formula & symmetry & method & volume in the random-phase approximation [Å³ per atom] \\
\hline
monoclinic C4 N4 Na6 & C2/m & the RPA on the volume (on PBEsol's orbitals) & 13.53 \\
BaPo & Fm-3m & the RPA on the volume (on PBEsol's orbitals) & 44.78 \\
monoclinic Cu2SiS3 & Cc & the RPA on the volume (on PBEsol's orbitals) & 17.57 \\
trigonal Al1 F6 Li1 Mg1 & P321 & the RPA on the volume (on PBEsol's orbitals) & 10.02 \\